compound & space group & system & functional & remark & heat of formation [eV/atom] \\
\hline
orthorhombic La2YNbO7 & Ama2 & - & DFT (PBE) & - & -3.4 \\
monoclinic ordered Bi2S1.5Te1.5 & Cm & atomically thin sheet, 1L & optB86b-vdW & doubtful: it includes the strain energy of another functional's geometry & -0.3 \\
Ti2AlC MAX phase & P63/mmc & - & DFT (PBE) & - & -0.7 \\
monoclinic Hf5ZrAl2N2 & Cm & - & PET-MAD-S 1.6 (machine-learned potential) & - & -1.1 \\
trigonal AuCuGe2 & P-3m1 & - & PET-OMAD-S (machine-learned potential) & - & 0.0 \\
monoclinic Hf2ZrSe3Te3 & Cm & - & PET-MAD-S 1.6 (machine-learned potential) & doubtful: it includes the strain energy of another functional's geometry & -1.3 \\
WC-type MoP & - & - & DFT (PBE) & doubtful: it includes the strain energy of another functional's geometry & -0.7 \\
tetragonal Sr2HfSnO6 & I4/m & - & r2SCAN meta-GGA & - & -3.1 \\
MnBi2Se2Te2 & R-3m & sheet, 1 layer & MACE-MPA-0+D3(BJ) (machine-learned potential) & - & -0.3 \\
rhombohedral TiBiFeRuO6 & R3 & - & revPBE & doubtful: it includes the strain energy of another functional's geometry & -1.4 \\
orthorhombic Sn4Ge2HfSiO16 & Fmmm & - & MACE-MPA-0 (machine-learned potential) & - & -2.1 \\
cubic PtNiSi & F-43m & - & DFT (PBEsol) & - & -0.6 \\
tetragonal HfZrGe2O8 & P422 & - & r2SCAN+rVV10 & - & -2.9 \\
monoclinic In5AlGa2P3Sb5 & Pm & - & SevenNet-l3i5 (machine-learned potential) & - & -0.2 \\
trigonal Zn6P3Br2Cl & P31m & - & r2SCAN+D4+SOC & - & -0.6 \\
B2 ZrOs & - & - & r2SCAN meta-GGA & - & -0.6 \\